* ScMo2AlIn3 [Fmm2]: HSE06 hybrid DFT density of states N(E) averaged over approximately EF ± 0.4 eV 0.407 states/eV per atom, arithmetic mean of the Voigt and Reuss shear moduli 66.26 GPa, Hill Young's modulus EH 169.5 GPa, highest Γ-point phonon frequency of the simulation cell 319.2 cm^-1, alloy formation enthalpy from the I4/mmm parent compounds ScMo2Al4 and ScMo2In4 19.56 meV atom⁻¹, polycrystalline Poisson's ratio ν (Hill average) 0.279
* V8W [I4/mmm], Nb substituting for V (14-fold site), 1 in 24: WC density of states N(E) averaged over approximately EF ± 0.4 eV 1.458 states/eV per atom